{"formula": "tetragonal LaPd₁₂Bi₃", "sg": "P4/mmm, tetragonal", "xc": "r2SCAN", "resistivity times mean free path along worst axis [×10⁻¹⁶ Ω m²]": 85.2}
{"formula": "hexagonal Mg₃RhPd₂In₃", "sg": "P6̄2m, hexagonal", "xc": "r2SCAN", "nearest neighbours (Rh–In) [Å]": 2.71, "nearest neighbours (Pd–In) [Å]": 2.77, "nearest neighbours (Mg–Pd) [Å]": 2.89}
{"formula": "hexagonal Co₆CuP₄", "sg": "P6̄m2, hexagonal", "xc": "r2SCAN", "volume [Å³ per atom]": 10.9}
{"formula": "rhombohedral Li₂BaIn₂Sn₂", "sg": "R3̄m, rhombohedral", "xc": "r2SCAN", "interband ε2 (3 eV)": 20, "interband ε2 (5 eV)": 3.6}
{"formula": "Sr4(CN2)N2", "sg": "Pnma", "xc": "r2SCAN", "field gradient Vzz (C) [×10²¹ V/m²]": -3.86, "field gradient's asymmetry (C)": 0.00}
{"formula": "triclinic GeTeCl", "sg": "P1̄, triclinic", "xc": "r2SCAN+rVV10", "energy of formation [eV per atom]": -0.46}
{"formula": "FeN2Se2", "sg": "C2/m", "xc": "r2SCAN+rVV10", "mean Bader charge (Fe) [e]": 0.84, "mean Bader charge (N) [e]": -0.01, "mean Bader charge (Se) [e]": -0.41}
{"formula": "rhombohedral Y₇FeCl₁₂", "sg": "R3̄, rhombohedral", "xc": "r2SCAN+rVV10", "largest spin moment within a sphere [μB]": 0.45}
{"formula": "NbVB3", "sg": "Cmcm", "xc": "r2SCAN", "shear modulus [GPa]": 232, "Young's modulus [GPa]": 550, "Poisson ratio": 0.19, "density [g/cm³]": 6.38, "hydrostatic bulk modulus [GPa]": 292, "universal anisotropy index": 0.11}
{"formula": "InGa2UBr8", "sg": "P2/m", "xc": "r2SCAN+rVV10", "volume [Å³ per atom]": 33.2}
{"formula": "monoclinic KLiPu₂Cl₈", "sg": "P2/m, monoclinic", "xc": "r2SCAN+rVV10", "volume [Å³ per atom]": 28.6}
{"formula": "Hf4C2As", "sg": "Cmcm", "xc": "r2SCAN", "nearest neighbours (Hf–C) [Å]": 2.26, "nearest neighbours (Hf–As) [Å]": 2.63}
{"formula": "tetragonal Sc₉MgHf₂", "sg": "P4/mmm, tetragonal", "xc": "r2SCAN", "mean Bader basin volume (Sc) [Å³]": 18.6, "mean Bader basin volume (Mg) [Å³]": 29.8, "mean Bader basin volume (Hf) [Å³]": 46.2}
{"formula": "monoclinic tantalum diphosphide", "sg": "C2/m, monoclinic", "xc": "r2SCAN", "electrons per atom (filled shells, Ta 5d)": 4.1, "band centre from the Fermi level (filled shells, Ta 5d) [eV]": -3.26, "electrons per atom (filled shells, P 3p)": 3.5, "band centre from the Fermi level (filled shells, P 3p) [eV]": -3.70}
{"formula": "orthorhombic Ca₆Co(CN₂)₂N₃", "sg": "P2₁2₁2, orthorhombic", "xc": "r2SCAN", "mean Bader basin volume (Ca) [Å³]": 12.8, "mean Bader basin volume (Co) [Å³]": 20.6, "mean Bader basin volume (C) [Å³]": 6.0, "mean Bader basin volume (N) [Å³]": 17.8}
{"formula": "Ti6SnBi", "sg": "Amm2", "xc": "r2SCAN", "energy of formation [eV per atom]": -0.25}
{"formula": "Y10Si3Se7", "sg": "C2/m", "xc": "r2SCAN", "mean Bader basin volume (Y) [Å³]": 16.1, "mean Bader basin volume (Si) [Å³]": 34.5, "mean Bader basin volume (Se) [Å³]": 32.0}
{"formula": "tetragonal Mg₂In₉Sn", "sg": "P4/mmm, tetragonal", "xc": "r2SCAN", "electrons per atom (filled shells, Sn 5p)": 2.2, "band centre from the Fermi level (filled shells, Sn 5p) [eV]": -3.18}
{"formula": "monoclinic La₄Bi₂SbSe", "sg": "P2/m, monoclinic", "xc": "r2SCAN+rVV10", "band centre from the Fermi level (filled shells, Bi 6p) [eV]": -2.17, "electrons per atom (filled shells, Sb 5s)": 1.5, "band centre from the Fermi level (filled shells, Sb 5s) [eV]": -9.19, "electrons per atom (filled shells, Sb 5p)": 3.7, "band centre from the Fermi level (filled shells, Sb 5p) [eV]": -2.41, "electrons per atom (filled shells, Se 4p)": 4.6}
{"formula": "orthorhombic LaAgGa₂", "sg": "Cmcm, orthorhombic", "xc": "r2SCAN", "electrons per atom (filled shells, Ga 4s)": 1.1, "band centre from the Fermi level (filled shells, Ga 4s) [eV]": -6.41, "electrons per atom (filled shells, Ga 4p)": 2.2, "band centre from the Fermi level (filled shells, Ga 4p) [eV]": -2.59}
{"formula": "monoclinic Ca₂MgSnCl₈", "sg": "P2/m, monoclinic", "xc": "r2SCAN+rVV10", "mean Bader charge (Ca) [e]": 1.61, "mean Bader charge (Mg) [e]": 1.75, "mean Bader charge (Sn) [e]": 1.38, "mean Bader charge (Cl) [e]": -0.79}
{"formula": "monoclinic Cs₃Rb₄AgF₈", "sg": "C2/m, monoclinic", "xc": "r2SCAN", "nearest neighbours (Ag–F) [Å]": 2.49, "nearest neighbours (Rb–F) [Å]": 2.65, "nearest neighbours (Cs–F) [Å]": 2.90}
{"formula": "hexagonal ZnHf₃N₂", "sg": "P6₃/mmc, hexagonal", "xc": "r2SCAN", "states at the Fermi level [per eV per atom]": 0.53}
{"formula": "trigonal LiGaThCl₆", "sg": "P3̄1c, trigonal", "xc": "r2SCAN+rVV10 shifted to the HSE06 gap", "refractive index at long wavelengths": 1.82, "electronic permittivity": 3.33, "refractive index at 589 nm": 1.87, "birefringence at long wavelengths": 0.010, "birefringence at 589 nm": 0.008, "Abbe number": 28}
{"formula": "monoclinic Ba₃PtBi₃", "sg": "C2/m, monoclinic", "xc": "r2SCAN+rVV10", "volume [Å³ per atom]": 35.9}
{"formula": "SrTl2Po2", "sg": "R-3m", "xc": "r2SCAN+rVV10", "electron mass (in the ab plane) [m_e]": 0.27, "electron mass (along c) [m_e]": 0.48}
{"formula": "C10H10CuN2O6P2", "sg": "P-1", "xc": "HSE06", "calculated band gap [eV]": 4.31}
{"formula": "rhombohedral Tl₃NpSb₃Se₈", "sg": "R3̄m, rhombohedral", "xc": "r2SCAN+rVV10", "nearest neighbours (Np–Se) [Å]": 2.84, "nearest neighbours (Sb–Se) [Å]": 2.88, "nearest neighbours (Tl–Se) [Å]": 3.23}
{"formula": "hexagonal V₆Ge₂P", "sg": "P6̄2m, hexagonal", "xc": "r2SCAN", "field gradient Vzz (Ge) [×10²¹ V/m²]": 10.1, "field gradient's asymmetry (Ge)": 0.00, "quadrupole coupling size (Ge) [MHz]": 47.8, "highest NQR line (Ge) [MHz]": 7.97, "field gradient Vzz (P) [×10²¹ V/m²]": -1.63, "field gradient's asymmetry (P)": 0.00}
{"formula": "Ti2Ni5Pt", "sg": "Pbam", "xc": "r2SCAN", "plasma frequency [eV]": 2.33, "rms Fermi velocity [×10⁵ m/s]": 3.71, "resistivity times mean free path [×10⁻¹⁶ Ω m²]": 43.0, "lowest plasma frequency [eV]": 2.18, "highest plasma frequency [eV]": 2.44, "resistivity times mean free path along best axis [×10⁻¹⁶ Ω m²]": 39.6}
{"formula": "triclinic vanadium oxysulfate", "sg": "P1̄, triclinic", "xc": "r2SCAN+U", "energy above hull [meV/atom]": 20, "density [g/cm³]": 3.02, "experimental value": "VO(SO4) (α, P4/n): density 3.36 g/cm³ (powder, X-ray density)"}
{"formula": "La3Pd2In3", "sg": "P-62m", "xc": "r2SCAN", "states at the Fermi level per eV per atom of its element (La 5d)": 0.85, "states at the Fermi level per eV per atom of its element (La 4f)": 0.12, "states at the Fermi level per eV per atom of its element (Pd 4d)": 0.14, "states at the Fermi level per eV per atom of its element (In 5s)": 0.041, "states at the Fermi level per eV per atom of its element (In 5p)": 0.64}